{"compound": "PuBa2Cs3O6", "space_group": "C2/m, #12", "method": "DFT (r2SCAN)", "electron density-of-states effective mass [mₑ]": 24, "effective conduction band density of states (300 K) [cm^-3]": 3e+21, "energy separation to the next conduction band of the same spin [eV]": 0.39, "hole mass [mₑ]": 14, "m*_DOS,h [mₑ]": 15, "effective density of states for holes at T = 300 K [cm^-3]": 1.4e+21}
{"compound": "InZnF5", "space_group": "C2/c, #15", "method": "DFT (r2SCAN)", "E_f [eV/atom]": -2.68}
{"compound": "Bi2TeSeBr2", "space_group": "P3m1, #156", "method": "r2SCAN+rVV10 shifted to the HSE06 gap", "calculated blueshift of the absorption onset from the bandgap [eV]": 0.10, "threshold energy for direct absorption of 10 per micrometer [eV]": 2.65, "α_dir(589 nm) [per μm]": 1.2, "limiting efficiency of a 0.5-micrometre-thick solar cell based on the direct absorption spectrum [%]": 23.6}
{"compound": "Ti6As2O", "space_group": "C2/m, #12", "method": "DFT (r2SCAN)", "Re ε_r at 633 nm wavelength": -0.51, "absorptive part ε_2 of the complex permittivity for 633 nm light": 24}
{"compound": "AlRhSc", "space_group": "Imma, #74", "method": "DFT (r2SCAN)", "bare Drude plasma energy [eV]": 4.51, "minimum principal-axis bare plasma energy ħω_p,min [eV]": 3.44, "first (lowest) plasmon energy [eV]": 16.22, "localised surface plasmon Q factor (−ε_1/ε_2) for 633 nm light": 0.17, "absorptance averaged over the solar spectrum in the opaque limit [%]": 40, "visible transmittance T_vis at a film thickness of 10 nm [%]": 29}
{"compound": "PdLaAs", "space_group": "P63/mmc, #194", "method": "hybrid DFT (HSE06)", "calculated E_gap [eV]": 0.00}
{"compound": "CaGeSe2", "space_group": "Pm, #6", "method": "r2SCAN+rVV10", "volume [Å³ per atom]": 25.1}
{"compound": "ThCu2Rb2Se4", "space_group": "C2/m, #12", "method": "r2SCAN+rVV10 shifted to the HSE06 gap", "calculated blueshift of the absorption onset from the bandgap [eV]": 0.57, "threshold energy for direct absorption of 10 per micrometer [eV]": 3.16, "α_dir(589 nm) [per μm]": 0.79, "limiting efficiency of a 0.5-micrometre-thick solar cell based on the direct absorption spectrum [%]": 15.4}
{"compound": "MgHo2Se4 spinel", "method": "r2SCAN+rVV10", "compression modulus [GPa]": 60}
{"compound": "Au6ZrMg5", "space_group": "Immm, #71", "method": "DFT (r2SCAN)", "electron occupation of the 4d subshell per zirconium atom": 3.4, "mean energy of the filled zirconium 4d states measured from the Fermi level [eV]": -2.79, "electron occupation of the 5d subshell per gold atom": 9.8, "mean energy of the filled gold 5d states measured from the Fermi level [eV]": -5.11}
{"compound": "SrPd2Sn2", "space_group": "C2/m", "method": "DFT (r2SCAN)", "plasma energy [eV]": 4.63, "rms electron group velocity at E_F [×10⁵ m/s]": 7.25, "λ × ρ_0 [×10⁻¹⁶ Ω m²]": 17.8, "ω_p,min [eV]": 4.31, "maximum Drude plasma frequency [eV]": 5.00, "ρλ along the most favorable axis [×10⁻¹⁶ Ω m²]": 17.0}
{"compound": "Cs3VO8C", "space_group": "Cm, #8", "method": "DFT (r2SCAN)", "E_f [eV/atom]": -1.81}
{"compound": "CaRb4Br6", "space_group": "R-3c, #167", "method": "r2SCAN+rVV10", "NN Ca–Br separation [Å]": 2.89, "NN Rb–Br separation [Å]": 3.37}
{"compound": "MnPbLi2F6", "space_group": "R3, #146", "method": "r2SCAN+U", "V_zz(Pb) [×10²¹ V/m²]": 7.65, "Pb quadrupolar asymmetry parameter η_Q": 0.00, "V_zz(Mn) [×10²¹ V/m²]": 1.30, "Mn quadrupolar asymmetry parameter η_Q": 0.00, "absolute value of the nuclear quadrupole coupling constant of manganese [MHz]": 10.4, "frequency of the uppermost Mn NQR line [MHz]": 3.12}
{"compound": "C7H11N3O2S", "space_group": "P-1", "method": "r2SCAN+rVV10", "electron occupation of the 2p subshell per carbon atom": 2.8, "barycentre of the filled part of the C 2p band referenced to the valence band edge E_v [eV]": -4.99, "electron occupation of the 1s subshell per hydrogen atom": 0.7, "barycentre of the filled part of the H 1s band referenced to the valence band edge E_v [eV]": -5.11, "electron occupation of the 2p subshell per oxygen atom": 4.4, "barycentre of the filled part of the O 2p band referenced to the valence band edge E_v [eV]": -3.50}
{"compound": "ZnK2Rb2As2", "space_group": "R-3m, #166", "method": "r2SCAN+rVV10", "Bader volume averaged over Rb sites [Å^3]": 33.0, "Bader volume averaged over K sites [Å^3]": 26.4, "Bader volume averaged over Zn sites [Å^3]": 27.0, "Bader volume averaged over As sites [Å^3]": 55.0}
{"compound": "Ga4Cu3IrCa2", "space_group": "P-4m2, #115", "method": "DFT (r2SCAN)", "average partial charge on calcium by Bader partitioning [e]": 1.40, "average partial charge on iridium by Bader partitioning [e]": -1.16, "average partial charge on copper by Bader partitioning [e]": -0.47, "average partial charge on gallium by Bader partitioning [e]": -0.06}
{"compound": "LaBaSi4N7", "space_group": "P63mc, #186", "method": "DFT (r2SCAN)", "rate of change of the band gap with pressure [meV/GPa]": 40.9, "calculated V(dE_g/dV) [eV]": -6.77, "calculated volume deformation potential of the minimum direct band gap [eV]": -6.52, "B [GPa]": 165}
{"compound": "Ni6VGe", "space_group": "P4/mmm, #123", "method": "DFT (r2SCAN)", "plasma energy [eV]": 2.55, "rms electron group velocity at E_F [×10⁵ m/s]": 2.02, "λ × ρ_0 [×10⁻¹⁶ Ω m²]": 17.0, "ω_p,min [eV]": 2.41, "maximum Drude plasma frequency [eV]": 2.62, "ρλ along the most favorable axis [×10⁻¹⁶ Ω m²]": 15.9}
{"compound": "ZrPd7", "space_group": "I4/mmm", "method": "DFT (r2SCAN)", "remark": "metallic, and in good metals electrons carry most of the heat", "B/G": 2.67, "longitudinal wave speed c_L [km s⁻¹]": 4.91, "transverse sound velocity [km s⁻¹]": 2.45, "average sound velocity [km s⁻¹]": 2.75, "θ_D [K]": 329, "lower limit of lattice thermal conductivity [W/(m K)]": 0.88}
{"compound": "trigonal antimony triiodide", "method": "r2SCAN+rVV10", "elastic modulus c15 [GPa]": 2.4}
{"compound": "C10H16Li4N2O10", "space_group": "P-1", "method": "r2SCAN+rVV10", "E_f [eV/atom]": -0.86}
{"compound": "SrGeSeO6", "space_group": "P312, #149", "method": "DFT (r2SCAN)", "absolute value of the nuclear quadrupole coupling constant of oxygen [MHz]": 8.59, "frequency of the uppermost O NQR line [MHz]": 2.41}
{"compound": "GaZnSr2", "space_group": "P21/m, #11", "method": "DFT (r2SCAN)", "imaginary dielectric function ε_2 (interband only) at 3 eV": 5.3, "imaginary dielectric function ε_2 (interband only) at 5 eV": 4.7}
{"compound": "triclinic bismuth niobate", "method": "r2SCAN + spin-orbit coupling", "valence-band spin-splitting energy [meV]": 0.00, "valence-band spin-splitting coefficient α [eV Å]": 0.00, "spin-splitting energy ΔE (CB) [meV]": 0.00, "CB spin-splitting coefficient α [eV Å]": 0.00}
{"compound": "Ir7La2", "space_group": "P63/mmc, #194", "method": "DFT (r2SCAN)", "shortest Ir–Ir distance [Å]": 2.61, "NN La–Ir separation [Å]": 3.10}
{"compound": "NiTiP2O8", "space_group": "R3, #146", "method": "r2SCAN+U shifted to the HSE06 gap", "n_⊥c (λ = 589 nm)": 1.89, "RI at 589 nm (along c)": 1.91}
{"compound": "δ-TiU2", "method": "DFT (r2SCAN)", "bare Drude plasma energy [eV]": 3.91, "minimum principal-axis bare plasma energy ħω_p,min [eV]": 3.53, "first (lowest) plasmon energy [eV]": 12.38, "localised surface plasmon Q factor (−ε_1/ε_2) for 633 nm light": 0.09, "absorptance averaged over the solar spectrum in the opaque limit [%]": 30, "visible transmittance T_vis at a film thickness of 10 nm [%]": 8}
{"compound": "VTiGe", "space_group": "I4/mmm, #139", "method": "DFT (r2SCAN)", "reflectivity at 450 nm [%]": 53, "reflectivity at 550 nm [%]": 53, "reflectivity at 633 nm [%]": 56, "reflectivity at 650 nm [%]": 57}
{"compound": "BaAgZn", "space_group": "P-6m2", "method": "DFT (r2SCAN)", "plasma energy [eV]": 4.73, "rms electron group velocity at E_F [×10⁵ m/s]": 6.14, "λ × ρ_0 [×10⁻¹⁶ Ω m²]": 14.9, "ω_p,min [eV]": 3.85, "maximum Drude plasma frequency [eV]": 5.12, "ρλ along the most favorable axis [×10⁻¹⁶ Ω m²]": 13.7}
{"compound": "RbK3(SeO4)2", "space_group": "P-3m1", "method": "DFT (r2SCAN)", "r2SCAN-calculated gap in the absence of spin-orbit effects [eV]": 4.60}
{"compound": "C10H6O4N4", "space_group": "Fmmm, #69", "method": "r2SCAN + spin-orbit coupling", "valence-band spin-splitting energy [meV]": 0.00, "valence-band spin-splitting coefficient α [eV Å]": 0.00, "spin-splitting energy ΔE (CB) [meV]": 0.00, "CB spin-splitting coefficient α [eV Å]": 0.00}